DFT results

Formula  Space group  Case  Functional  Formation energy from the elements [eV atom⁻¹]
Rb4PtBi2  C2/m  -  r2SCAN+rVV10  -0.4
Ge-I  -  -  r2SCAN+rVV10  0.0
NiCu3Zn  Cmmm  -  DFT (r2SCAN)  -0.1
hexagonal Li$_2$Pd  P6/mmm, hexagonal  -  DFT (r2SCAN)  -0.3
orthorhombic RbLaPt$_4$  Pmma, orthorhombic  -  r2SCAN+rVV10  -0.7
CsHf3ZrN5  Pm  no spin  r2SCAN+rVV10  -1.7
tetragonal SrLaSbTe  P4/mmm, tetragonal  -  r2SCAN+rVV10  -1.7
orthorhombic NaMgVO$_4$  Pnma, orthorhombic  -  DFT (r2SCAN)  -2.7
tetragonal Yb$_2$HfZrSb$_2$  P-4m2, tetragonal  -  r2SCAN+rVV10  -0.9
tetragonal Li$_2$BaSiSe$_4$  I-42m, tetragonal  -  DFT (r2SCAN)  -1.4
tetragonal MgZrAl$_2$  P4/mmm, tetragonal  -  DFT (r2SCAN)  -0.4
hexagonal LaB$_2$N$_3$  P6$_3$/mcm, hexagonal  -  r2SCAN+rVV10  -1.5
cubic LaMgPd$_2$  Fm-3m, cubic  -  DFT (r2SCAN)  -0.7
cubic Ca$_6$GaSbO$_2$  Fm-3m, cubic  -  DFT (r2SCAN)  -1.8
SrGeN2  I-42d  -  DFT (r2SCAN)  -0.7
monoclinic Ti$_3$Nb$_2$Ge$_3$  Cm, monoclinic  -  DFT (r2SCAN)  -0.7
monoclinic Ca$_2$RhSi$_2$  C2/m, monoclinic  -  DFT (r2SCAN)  -0.8
TlCdAsS3  Pmn21  -  r2SCAN+rVV10  -0.4
monoclinic BaMgZnCl$_6$  Pc, monoclinic  -  r2SCAN+rVV10  -2.2
hexagonal BaCu$_2$  P6/mmm, hexagonal  -  DFT (r2SCAN)  0.0
NaSnF3  R-3  -  r2SCAN+rVV10  -2.7
orthorhombic GdPtGe  Pnma, orthorhombic  -  DFT (r2SCAN)  -1.2
orthorhombic HoCoSn  Pnma, orthorhombic  -  DFT (r2SCAN)  -0.5
Na4Mg3Sb2O10  P-1  -  DFT (r2SCAN)  -2.2